Calculated properties

amorphous Si3N4 with surface densities of 4.3 NH2 and 4.3 NH per nm², reaction N-H* + MoO2Cl2 → N-MoO2Cl* + HCl at a full inhibitor layer of benzenethiol (bound by PhSH + NH2* → C6H5S* + NH3; 3.4 per nm²), less one molecule per cell,, 1.16 nm² supercell, gas pressure 10 Pa | transition-state theory on ωB97M-V//r2SCAN+rVV10 (remark: not checked against measurements; its edge-sharing tetrahedra may be unusually reactive; one patch of a glass that a learned potential made; the slab has a lower form; with estimated vibrations) | Arrhenius activation energy of the reaction from the adsorbed state at 400 °C: 1.50 eV | log10 of the forward rate constant from the adsorbed state (s⁻¹) at 400 °C: 2.0 | decadic logarithm of the reaction probability per incident molecule at 400 °C: -7.5
a-HfO2 with a surface OH coverage of 6.7 per nm², reaction Hf(NEtMe)4 → HfC12H32N4(H)* (in which the surface's O-H bond parts, with what it took from the surface in brackets; Hf(NEtMe)4 = tetrakis(ethylmethylamido)hafnium) at a full inhibitor layer of trimethoxy(propyl)silane (bound by Si(nPr)(OMe)3 + H* → SiC5H13O2* + CH4O; 2.5 per nm²), 1.19 nm² supercell, gas pressure 10 Pa | transition-state theory on rev-vdW-DF2//r2SCAN+rVV10 (remark: not checked against measurements; an unconfirmed saddle; one patch of a glass that a learned potential made; with estimated vibrations) | Arrhenius activation energy of the reaction from the adsorbed state at 250 °C: 2.15 eV | log10 of the forward rate constant from the adsorbed state (s⁻¹) at 250 °C: -11.3 | log10 of the forward rate per site in s⁻¹ at 250 °C, ignoring the reverse reaction: -22.2
bare Cu(111), reaction [C2H5O]* + Hf(MeCp)2Me(OMe) → Me* + [C2H5O]Hf(MeCp)2(OMe) (Hf(MeCp)2Me(OMe) = methoxo(methyl)bis(methylcyclopentadienyl)hafnium) at a full inhibitor layer of ethanol (bound by EtOH → C2H5O* + ½ H2; 4.7 per nm²), 1.48 nm² cell, gas at 10 Pa | transition-state theory on optB88-vdW//r2SCAN+rVV10 (remark: not checked against measurements; an unconfirmed saddle; with estimated vibrations) | Arrhenius activation energy of the reaction from the adsorbed state at 250 °C: 1.26 eV | log10 of the forward rate constant from the adsorbed state (s⁻¹) at 250 °C: 0.6 | log10 k_r (reverse reaction, k_r in s⁻¹) at 250 °C: -4.9 | decadic logarithm of the reaction probability per incident molecule at 250 °C: -11.2
bare TiN(100) slab, reaction [Cl]* + Ru(EtCp)2 → EtCp* + [Cl]Ru(EtCp) (Ru(EtCp)2 = bis(ethylcyclopentadienyl)ruthenium) at a full inhibitor layer of chlorotrimethylsilane (bound by SiMe3Cl → SiC3H9* + Cl*; 2.2 per nm²), 1.78 nm² supercell, gas pressure 10 Pa | transition-state theory on optB88-vdW//r2SCAN+rVV10 (remark: not checked against measurements; from a constrained structure, not a true saddle; the reference layer relaxed to a lower form; with estimated vibrations) | Arrhenius activation energy of the reaction from the adsorbed state at 250 °C: 3.33 eV | log10 of the forward rate constant from the adsorbed state (s⁻¹) at 250 °C: -18.6 | decadic logarithm of the reaction probability per incident molecule at 250 °C: -36.9